According to PBEsol, harmonic, La3 Mg5 (Cmmm, no. 65) has a PBEsol frequency of the lowest zone-center optical mode (imaginary given as negative) of 34 cm⁻¹, a highest zone-centre vibrational frequency in PBEsol neglecting LO–TO splitting of 213 cm⁻¹, a PBEsol-calculated frequency of the lowest-lying cell-doubling phonon (negative for an unstable mode) of -33 cm⁻¹, a GGA-PBEsol frequency of the leading phonon instability (negative, 0 if absent) of -33 cm⁻¹ and a highest phonon frequency calculated with PBEsol of 214 cm⁻¹.
At the PBEsol, harmonic level, Cd1 Ni1 Zr1 (Cmcm, no. 63) shows a PBEsol frequency of the lowest zone-center optical mode (imaginary given as negative) of 78 cm⁻¹, a highest zone-centre vibrational frequency in PBEsol neglecting LO–TO splitting of 250 cm⁻¹, a PBEsol-calculated frequency of the lowest-lying cell-doubling phonon (negative for an unstable mode) of -28 cm⁻¹, a GGA-PBEsol frequency of the leading phonon instability (negative, 0 if absent) of -28 cm⁻¹ and a highest phonon frequency calculated with PBEsol of 273 cm⁻¹.
At the PBEsol, harmonic level, Al4 Ce1 Co1 (Pmma, no. 51) shows a PBEsol frequency of the lowest zone-center optical mode (imaginary given as negative) of 99 cm⁻¹, a highest zone-centre vibrational frequency in PBEsol neglecting LO–TO splitting of 434 cm⁻¹, a PBEsol-calculated frequency of the lowest-lying cell-doubling phonon (negative for an unstable mode) of 66 cm⁻¹, a GGA-PBEsol frequency of the leading phonon instability (negative, 0 if absent) of 0 cm⁻¹, a highest phonon frequency calculated with PBEsol of 445 cm⁻¹ and a mean vibrational frequency calculated with the PBEsol functional of 226 cm⁻¹.
According to PBEsol, harmonic, dihafnium nitride (P4_2/mnm, no. 136) has a PBEsol frequency of the lowest zone-center optical mode (imaginary given as negative) of 14 cm⁻¹, a highest zone-centre vibrational frequency in PBEsol neglecting LO–TO splitting of 574 cm⁻¹, a PBEsol-calculated frequency of the lowest-lying cell-doubling phonon (negative for an unstable mode) of 71 cm⁻¹, a GGA-PBEsol frequency of the leading phonon instability (negative, 0 if absent) of 0 cm⁻¹, a highest phonon frequency calculated with PBEsol of 574 cm⁻¹ and a mean vibrational frequency calculated with the PBEsol functional of 264 cm⁻¹.